Compound; Case; Functional; Remark; Result
the gas-phase reaction As(OEt)3 → As(OH)(OEt)2 + C2H4; -; CCSD(T)//PBE0-D3(BJ); not checked against measurements; ΔH(298 K) of reaction 50.7 kJ/mol
gas-phase reaction cyclo[CHCHCHCHCHCHCHCH] → cyclo[CCHCHCCHCHCHCH] + H2; -; ωB97M(2)//PBE0-D3(BJ); not checked against measurements; enthalpy change for the reaction at 298 K 291.2 kJ/mol
gas-phase reaction Al(C2H5)I2 → AlHI2 + C2H4; -; rev-vdW-DF2//PBE0-D3(BJ); the same calculation in ωB97M-V missed its lab check; enthalpy change for the reaction at 298 K 124.1 kJ/mol
gas-phase reaction CH3CH2OH + SiH(NH2)3 → H2 + Si(NH2)3(OCH2CH3); "second reactant: a molecular model of a hydride on nitride; surface modeled: silicon nitride"; PW6B95-D3(BJ)//ωB97X-D3(BJ); not checked against measurements; molar reaction enthalpy ΔrH at T = 298 K -109.9 kJ/mol
gas-phase reaction SiBr2I2 → SiBrI2 + Br; -; CCSD(T)//PBE0-D3(BJ); not checked against measurements; enthalpy change for the reaction at 298 K 352.6 kJ/mol
gas-phase reaction CH3CH(CH3)NCCH2 → CH3CHCH2 + CH2CNH; -; r2SCAN-D4//PBE0-D3(BJ); not checked against measurements; enthalpy change for the reaction at 298 K 86.4 kJ/mol
the gas-phase reaction SeMe2 + H2O → SeMe(OH) + CH4; -; r2SCAN-D4//PBE0-D3(BJ); not checked against measurements; ΔH(298 K) of reaction 43.5 kJ/mol
the gas-phase reaction NbCp(CO)4 → Nb(CO)4 + Cp; -; rev-vdW-DF2//PBE0-D3(BJ); not checked against measurements; enthalpy change for the reaction at 298 K 445.4 kJ/mol